Computed values

diamond-cubic Ge (space group Fd-3m), Ni on Ge's site, in its lowest form at each charge | HSE06 (remark: the spin is unsure; a charge isn't stable at this strain) | transition level above the valence band top at -2% biaxial strain in the (001) plane in the most favourable orientation (0/-1): -0.007 eV | transition level above the valence band top at +2% biaxial strain in the (001) plane in the most favourable orientation (0/-1): -0.115 eV
zinc-blende GaAs (space group F-43m), C on As's site next to Ga on As's site, in its lowest form at each charge | HSE06 (remark: the spin is unsure; it may have changed its form) | transition level above the valence band top at -2% biaxial strain in the (001) plane in the most favourable orientation (+1/0): 0.050 eV